Simulation summary

PBEsol on HSE06 geometries run on MgO (Fm-3m, cubic), substitutional Fe impurity at the Mg site, charge 0, spin 2, about C2h symmetry, nucleus: Mg with 6 O at 2.06 to 2.11 Å, 4.21 Å from the atom with the most spin, mean of 4 alike (remark: the isotropic part lacks core polarization) finished: A_iso(²⁵Mg) = -0.70 MHz, ²⁵Mg axial hyperfine parameter b (A∥ = a + 2b) = -0.11 MHz
rev-vdW-DF2 run on AlCl3/Al3Sc(111) (Al/Sc termination, acac precoverage 2.5 × 10¹⁴ cm⁻²), 2.03 nm² cell, acac: acetylacetonate (remark: the layer rearranges into a higher form than its reference, and a lower one may exist) finished: shortest bond from adsorbate Al to surface Al = 2.66 Å, d_min(Al–Sc), adsorbate Al to surface Sc = 3.11 Å, d_min(Cl–Sc), adsorbate Cl to surface Sc = 2.64 Å, longest aluminum-chlorine bond length in the adsorbate = 2.25 Å
HSE06 ΔSCF run on Si4O5N2-covered Si(001), O atom (bonded to 2 Si at 1.59 to 1.66 Å with an angle of 149°; 2.7 Å from the defect's centre; 0.7 Å into the amorphous Si4O5N2 from the interface) at a regular Si-Si bond with added F (charge -1; 1.0 Å into the Si from the interface) in a stack (remark: atoms' shifts narrowly missed their lab check; one small model of the interface; atoms move off their sites; a bond of the stack has broken) finished: ΔBE (O 1s, same atom, with defect minus without) = -0.96 eV
LC-ωPBE-D3(BJ)/SMD//B3LYP-D4 run on aqueous oxidation of the Si-Si bond of SiF3-SiF3 (a cluster model of silicon) by peracetic acid, 3 addl. explicit H2O, 1 M etchant, alt. path (not lowest found), stepwise oxidation (remark: this method missed its lab check) finished: effective activation Gibbs energy at 25 °C (maximum rise above the lowest preceding minimum, reactants included) = 44.1 kJ mol⁻¹
HSE06 on r2SCAN geometries run on amorphous In-Ga oxide (In:Ga = 1:5), O atom (bonded to 3 Ga at 1.84 to 1.88 Å), defect-free, quenched sample 5 (remark: such values missed their lab check; a learned potential made the glass) finished: electric quadrupole coupling constant C_Q of the O-17 nucleus = 4.86 MHz
PBEsol at r2SCAN's lattice run on wurtzite GaN (P63mc, hexagonal), substitutional Sn impurity at the Ga site paired with F at an interstitial site, charge 0, Cs symmetry, local vibrational mode: the 3rd highest of 6, mostly of atoms other than the defect's F (remark: may lie within the host's longitudinal optical band) finished: vibrational frequency in the harmonic approximation = 760 1/cm
r2SCAN+rVV10 run on bare α-Al2O3(0001), surface O atom (bonded to 3 Al, and to Si of the adsorbate; 0.1 Å below the adsorbate-free surface's top heavy atom; one of 2 alike) beside the adsorbed product of the step SiH3* → SiH2* + H* (earlier: SiH3(NiPr2) dissociates at its bond to NiPr2), coverage 0.73 per nm² (remark: the product may have lower forms) finished: minimum bond distance r_min(O–Al) = 1.79 Å, maximum O–Al bond length = 1.99 Å, interatomic distance of the O-Si bond (substrate to adsorbate) = 1.90 Å
r2SCAN ΔSCF on r2SCAN+rVV10 geometries run on amorphous InGaZnO4 surface at a coverage of 6.9 OH per nm², surface O atom (bonded to Ga and In, and to Ta of the adsorbate; 0.4 Å below the adsorbate-free surface's top heavy atom) beside the adsorbed product of the step O-Ta(NMe2)4* + H2O → O-Ta(NMe2)3(OH)* + HNMe2 (earlier: Ta(NMe2)5 binds at O-H and loses NMe2 as HNMe2), 0.86 nm⁻² coverage (remark: its lab check passed, but had no case like this; one small patch, and a learned potential made the glass; the surface is metastable, as it has a lower form; the product may have lower forms) finished: binding energy E_b of the oxygen 1s level with respect to the vacuum level of the surface without adsorbates (calibrated to one measured line) = 534.83 eV, E_B(O 1s) − E_B(substrate O 1s) = 0.28 eV, initial-state part of BE(O 1s) − BE(substrate O 1s) = 0.16 eV, O 1s XPS shift due to final-state effects, measured from the substrate's own peak = 0.12 eV
PBE0-D3(BJ)/SMD//B3LYP-D4 run on reaction in which H2O2 in water oxidizes the germanium–silicon bond of the SiGe model cluster GeH(OH)2-SiH3, with 3 extra water molecules treated explicitly, 1 mol L⁻¹ etchant, oxidation via a multistep mechanism (remark: this method missed its lab check; ωB97M-V's barriers for Ge and SiGe are far above those from measured etch rates) finished: effective activation Gibbs energy at 25 °C (maximum rise above the lowest preceding minimum, reactants included) = 76.1 kJ mol⁻¹, log10 of the pseudo-first-order Eyring rate constant per bond in s⁻¹ at 25 °C and 1 mol/L etchant = -0.5
r2SCAN molecular dynamics run on reconstructed clean β-Si3N4(0001), one impact of a neutral 25 eV Ar atom, perpendicular impact aimed 0.1 Å from the highest Si atom, trajectory 0.10 Å from an Si lying 0.6 Å below the top and 1.66 Å from an N at the top, slab temperature 0 K, depth increasing into the slab from zero at the host's highest atom, negative above it (remark: one trajectory, not a mean) finished: potential energy gained by the system at time 1.2 fs = -0.02 eV, potential energy gained by the system at time 7.1 fs = 0.06 eV, potential energy gained by the system at time 13 fs = 0.81 eV, potential energy gained by the system at time 19.2 fs = 4.56 eV, potential energy gained by the system at time 25.2 fs = 14.45 eV, potential energy gained by the system at time 31.8 fs = 12.21 eV
HSE06-D3(BJ)//r2SCAN+rVV10 run on Cl-terminated (-111) surface of monoclinic HfO2 with 9.2 Cl atoms per nm², reaction Hf* + 4 Cl* + 4 CF3COOH(g) → Hf vacancy + Hf(CF3COO)4(g) + 4 HCl(g) at a top Hf atom (originally bonded to 4 O and 3 Cl), 1.31 nm² surface cell (remark: r2SCAN+rVV10 missed its lab check on which materials etch; includes the strain of a crowded layer; may include a rearrangement of the surface) finished: ΔE_rxn per atom removed (overall reaction) = 2.13 eV
HSE06 ΔSCF on r2SCAN+rVV10 geometries run on amorphous SiO2 with 4.1 OH per nm², Zr atom (in C6H16N2Zr; bonded to 2 N, and to 2 O of the surface) of the adsorbed product of the step O-H* + O-Zr(NEtMe)3* → (O)2Zr(NEtMe)2* + HNEtMe (earlier: Zr(NEtMe)4 binds at O-H and loses NEtMe as HNEtMe), coverage 0.69 per nm² (remark: its lab check passed, but had no case like this; one small patch, and a learned potential made the glass; the surface is metastable, as it has a lower form; its calibration, in a metal, may not carry over; the product may have lower forms; less sure for a transition metal in a compound) finished: binding energy E_b of the zirconium 3d5/2 level with respect to the vacuum level of the surface without adsorbates (calibrated to one measured line) = 186.68 eV